Calculated properties

Pt2NiAl4 [R-3m], (10-10) surface, 6.0 Å film by r²SCAN+rVV10 => vacuum work function 4.4 eV
(110) Zr5RuCo4 surface [P4/mmm], 9.0 Å film by PBEsol => vacuum work function 3.9 eV
(10-10) Sc3IrRh2Sn3 surface [P-62m], 6.4 Å film by r²SCAN+SOC => vacuum work function 3.9 eV
Y6C2NTe3, (010) film, about 11 Å thick ({11-20} on the underlying hexagonal axes), with S for the outermost Te by PBEsol => vacuum work function 3.0 eV
(001) YbNiGa surface [Pnma], 3.7 Å film by HSE06 => vacuum work function 2.6 eV
NiCu4Al2 [R3m], (11-20) surface, 6.6 Å film by HSE06 => vacuum work function 4.3 eV
(100) YZn2Ga2 surface [I4/mmm], 8.1 Å film by r²SCAN+D3(BJ)-ATM => vacuum work function 4.2 eV
(10-10) La3PdGa3Ge2 surface [P-62m], 18.8 Å film by PBEsol => vacuum work function 2.7 eV
YNi2Zn4, (100) slab, about 10 Å thick (on the ordered crystal's own axes), with Hg for the outermost Zn by PBEsol => vacuum work function 4.4 eV
(110) TiNb2 surface [I4/mmm], 11.5 Å film by r²SCAN+SOC => vacuum work function 4.6 eV
SbSe2 [P-3m1], sheet, 3 layers by r²SCAN+rVV10 => vacuum work function 5.4 eV
(100) RuCoNiAl surface [I-4m2], 7.2 Å film by PBEsol => vacuum work function 4.7 eV
(100) La2ScTe2S2 surface [I4/mmm], 7.2 Å film by r²SCAN+D3(BJ)-ATM => vacuum work function 3.1 eV
V3Ga2, (100) slab, about 10 Å thick by PBEsol => vacuum work function 4.4 eV
ScVB4, (11-20) slab, about 8 Å thick, with Y for the outermost Sc by r²SCAN => vacuum work function 3.8 eV
ZrPd2In, (110) slab, about 9 Å thick, with Sn for the outermost In by HSE06 => vacuum work function 4.1 eV
CaZn3Ge2 [C2/m], (100) surface, 21.5 Å film by LDA => vacuum work function 4.3 eV
(11-20) Ti4CrAlN2 surface [P-6m2], 5.9 Å film by HSE06 (remark: doubtful: this k-mesh is coarse for a metal) => vacuum work function 3.1 eV
(100) Ba2LaRh surface [P4/nmm], 12.3 Å film by HISS+SOC => vacuum work function 2.4 eV
(11-20) TaMo2CN2 surface [P-6m2], 8.7 Å film by GAM => vacuum work function 4.3 eV
(100) CaNbIr2Al surface [I-4m2], 4.1 Å film by PBEsol => vacuum work function 3.8 eV
ZrTiSe2Te2, neutral missing Se atom in a sheet, 36-atom cell by PBEsol => vacuum work function 4.9 eV
AlB2As3 [I-4m2], (100) surface, 8.9 Å film by r²SCAN (remark: doubtful) => vacuum work function 4.8 eV
(11-20) Ni3Si4 surface [R-3m], 5.4 Å film by r²SCAN => vacuum work function 5.0 eV
(11-20) PdNi2Si4 surface [R-3m], 9.1 Å film by HSE06 => vacuum work function 4.7 eV
(100) CaAl4 surface [I4/mmm], 10.7 Å film by PBEsol+D4 => vacuum work function 3.9 eV
(100) Au5Ag2Al surface [Pbam], 8.4 Å film by MGGAC => vacuum work function 4.6 eV
(101) Y5NiAu4 surface [P4/mmm], 13.8 Å film by PBEsol => vacuum work function 3.6 eV
Au8Ag, (110) slab, about 12 Å thick ({100} on the underlying cubic axes), with Pd for the outermost Au by r²SCAN => vacuum work function 5.0 eV
In5S7 [C2/m], (110) surface, 3.6 Å film by MS-B86bl => vacuum work function 4.8 eV
(001) La2AsSe surface [I4_1/amd], 9.1 Å film by rev-vdW-DF2 => vacuum work function 3.0 eV
(001) ScAg2Zn surface [Cmcm], 6.9 Å film by r²SCAN => vacuum work function 4.0 eV